Calculated properties

In-Ga-Zn oxide (amorphous, 5:1:3 metal atomic ratio), In atom (bonded to 5 O and 1 H; to 6 O without the defect; 2.02 Å from the defect) at an O vacancy holding one H (charge -1; as H on metal; the missing O was bonded to 3 In and 1 Zn; nearest metals In at 1.9 Å, Zn at 2.3 Å, In at 2.3 Å, In at 2.5 Å and In at 3.7 Å) by LAK on r²SCAN geometries (remark: such values missed their lab check, which had only other elements; a learned potential made the glass; it may ionize in a larger cell; metals trap two of the electrons, and in HSE06 such forms are almost never as stable as charge +1) → ¹¹⁵In nuclear quadrupole coupling constant (C_Q) 90 MHz